Computed values

Calculations on MnPtCoSn (space group F-43m) with LDA (remark: doubtful: it includes the strain energy of another functional's geometry) yield a formation energy of -0.01 eV atom⁻¹.